{"compound": "InGaZnO4 (amorphous, quench rate = 3 K/ps)", "system": "In atom (with a share of the trapped electrons; neighbours O at 2.21, 2.25, 2.28, 2.28 and 2.35 Å; nearest metal Ga at 2.81 Å; 1.78 Å from the defect) at an O vacancy (charge 0; the missing O was bonded to 2 In and 1 Ga; nearest metals Ga at 1.6 Å, In at 1.8 Å, In at 2.4 Å, Ga at 3.3 Å and Zn at 3.4 Å)", "method": "r²SCAN", "remark": "not checked against measurements; a learned potential made the glass; with the core hole its sign may differ", "In 1s binding energy shift in the initial-state approximation, relative to the In mean in the pristine film [eV]": 0.29, "defect-induced initial-state shift in the In 1s binding energy of the same atom [eV]": 0.16}